First-principles data

At the r²SCAN+U level, orthorhombic Ca2VO3 in Immm, no. 71 (300 K) shows a frequency below which heat is carried in 100 nm grains (50%) of 157 cm-1 and a frequency below which heat is carried in 100 nm grains (90%) of 291 cm-1.
According to r²SCAN+U, monoclinic CaCoGe2O6 in C2/c, no. 15 (300 K) has a frequency below which heat is carried in 100 nm grains (50%) of 86 cm-1 and a frequency below which heat is carried in 100 nm grains (90%) of 229 cm-1.
According to r²SCAN+U, trigonal AgNiGaF6 in P-31c, no. 163 (300 K) has a frequency below which heat is carried in 100 nm grains (50%) of 55 cm-1 and a frequency below which heat is carried in 100 nm grains (90%) of 229 cm-1.
According to r2SCAN meta-GGA, orthorhombic Y3NS3 in Pnma, no. 62 (300 K) has a frequency below which heat is carried in 100 nm grains (50%) of 75 cm-1 and a frequency below which heat is carried in 100 nm grains (90%) of 218 cm-1.
At the r²SCAN+U level, CaCoP2O7 in P-1 (at 600 K) shows a frequency below which heat is carried in 100 nm grains (50%) of 106 cm-1 and a frequency below which heat is carried in 100 nm grains (90%) of 954 cm-1.
At the r2SCAN meta-GGA level, PbFCl-type LaSF (600 K) shows a frequency below which heat is carried in 100 nm grains (50%) of 77 cm-1 and a frequency below which heat is carried in 100 nm grains (90%) of 203 cm-1.
At the r²SCAN+rVV10 level, orthorhombic Sr3AlAs3 in Cmce, no. 64 (300 K) shows a frequency below which heat is carried in 100 nm grains (50%) of 45 cm-1 and a frequency below which heat is carried in 100 nm grains (90%) of 114 cm-1.
According to r2SCAN meta-GGA, triclinic Ca2MoN3 in P-1, no. 2 (600 K) has a frequency below which heat is carried in 100 nm grains (50%) of 80 cm-1 and a frequency below which heat is carried in 100 nm grains (90%) of 376 cm-1.
According to r2SCAN meta-GGA, tetragonal KMnP in P4/nmm, no. 129 (300 K) has a frequency below which heat is carried in 100 nm grains (50%) of 76 cm-1 and a frequency below which heat is carried in 100 nm grains (90%) of 138 cm-1.
According to r2SCAN meta-GGA, tetragonal MgGa2SnN4 in I-42m, no. 121 (600 K) has a frequency below which heat is carried in 100 nm grains (50%) of 108 cm-1 and a frequency below which heat is carried in 100 nm grains (90%) of 216 cm-1.
At the r²SCAN+rVV10 level, orthorhombic InAlSe3 in Cmc21, no. 36 (600 K) shows a frequency below which heat is carried in 100 nm grains (50%) of 37 cm-1 and a frequency below which heat is carried in 100 nm grains (90%) of 110 cm-1.
According to r2SCAN meta-GGA, cubic Ba2AlRuO6 in Fm-3m, no. 225 (600 K) has a frequency below which heat is carried in 100 nm grains (50%) of 91 cm-1 and a frequency below which heat is carried in 100 nm grains (90%) of 327 cm-1.
According to r²SCAN+U, rhombohedral Bi2ZnMnO6 in R3, no. 146 (300 K) has a frequency below which heat is carried in 100 nm grains (50%) of 48 cm-1 and a frequency below which heat is carried in 100 nm grains (90%) of 188 cm-1.
At the r2SCAN meta-GGA level, AuInS2 in P63/mmc (at 600 K) shows a frequency below which heat is carried in 100 nm grains (50%) of 55 cm-1 and a frequency below which heat is carried in 100 nm grains (90%) of 134 cm-1.
At the r2SCAN meta-GGA level, orthorhombic Ga5As3S3 in Pmm2, no. 25 (300 K) shows a frequency below which heat is carried in 100 nm grains (50%) of 69 cm-1 and a frequency below which heat is carried in 100 nm grains (90%) of 125 cm-1.
At the r2SCAN meta-GGA level, cuspidine-type Gd4Ga2O9 (300 K) shows a frequency below which heat is carried in 100 nm grains (50%) of 45 cm-1 and a frequency below which heat is carried in 100 nm grains (90%) of 124 cm-1.
At the r²SCAN+rVV10 level, CrV2S6 in P2/c (at 300 K) shows a frequency below which heat is carried in 100 nm grains (50%) of 54 cm-1 and a frequency below which heat is carried in 100 nm grains (90%) of 121 cm-1.
According to r²SCAN+rVV10, orthorhombic SrCaMgBi2 in Cmc21, no. 36 (300 K) has a frequency below which heat is carried in 100 nm grains (50%) of 45 cm-1 and a frequency below which heat is carried in 100 nm grains (90%) of 117 cm-1.
At the r2SCAN meta-GGA level, monoclinic RbC4O2N2H3S in C2/m, no. 12 (300 K) shows a frequency below which heat is carried in 100 nm grains (50%) of 64 cm-1 and a frequency below which heat is carried in 100 nm grains (90%) of 485 cm-1.
At the r2SCAN meta-GGA level, cubic Ca4Al6O12S in I-43m, no. 217 (600 K) shows a frequency below which heat is carried in 100 nm grains (50%) of 93 cm-1 and a frequency below which heat is carried in 100 nm grains (90%) of 412 cm-1.
At the r2SCAN meta-GGA level, tetragonal BaCa4Co2N4 in P4/ncc, no. 130 (600 K) shows a frequency below which heat is carried in 100 nm grains (50%) of 63 cm-1 and a frequency below which heat is carried in 100 nm grains (90%) of 172 cm-1.
At the r2SCAN meta-GGA level, tetragonal CeSF in P4/nmm, no. 129 (600 K) shows a frequency below which heat is carried in 100 nm grains (50%) of 76 cm-1 and a frequency below which heat is carried in 100 nm grains (90%) of 216 cm-1.
At the r2SCAN meta-GGA level, half-Heusler YPtSb (300 K) shows a frequency below which heat is carried in 100 nm grains (50%) of 62 cm-1 and a frequency below which heat is carried in 100 nm grains (90%) of 173 cm-1.
At the r2SCAN meta-GGA level, rhombohedral CaBiO3 in R3, no. 146 (300 K) shows a frequency below which heat is carried in 100 nm grains (50%) of 54 cm-1 and a frequency below which heat is carried in 100 nm grains (90%) of 186 cm-1.
At the r²SCAN+rVV10 level, tetragonal Cu2MnSnTe4 in I-42m, no. 121 (300 K) shows a frequency below which heat is carried in 100 nm grains (50%) of 40 cm-1 and a frequency below which heat is carried in 100 nm grains (90%) of 84 cm-1.
At the r2SCAN meta-GGA level, rhombohedral CuAl2Cr3Se8 in R3m, no. 160 (300 K) shows a frequency below which heat is carried in 100 nm grains (50%) of 59 cm-1 and a frequency below which heat is carried in 100 nm grains (90%) of 127 cm-1.
According to r²SCAN+rVV10, orthorhombic CsSm2Ag3Te5 in Cmcm, no. 63 (300 K) has a frequency below which heat is carried in 100 nm grains (50%) of 25 cm-1 and a frequency below which heat is carried in 100 nm grains (90%) of 62 cm-1.
At the r2SCAN meta-GGA level, Cu2HgIn2S5 in Cm (at 300 K) shows a frequency below which heat is carried in 100 nm grains (50%) of 56 cm-1 and a frequency below which heat is carried in 100 nm grains (90%) of 104 cm-1.
At the r2SCAN meta-GGA level, monoclinic SrWN3 in C2/m, no. 12 (600 K) shows a frequency below which heat is carried in 100 nm grains (50%) of 75 cm-1 and a frequency below which heat is carried in 100 nm grains (90%) of 330 cm-1.
At the r2SCAN meta-GGA level, cementite-type Co3C (300 K) shows a frequency below which heat is carried in 100 nm grains (50%) of 100 cm-1 and a frequency below which heat is carried in 100 nm grains (90%) of 204 cm-1.
According to r2SCAN meta-GGA, HfTi2Ni3PdAs4 in Pm (at 600 K) has a frequency below which heat is carried in 100 nm grains (50%) of 56 cm-1 and a frequency below which heat is carried in 100 nm grains (90%) of 103 cm-1.
According to r2SCAN meta-GGA, TmVO4 in I41/amd (at 600 K) has a frequency below which heat is carried in 100 nm grains (50%) of 75 cm-1 and a frequency below which heat is carried in 100 nm grains (90%) of 331 cm-1.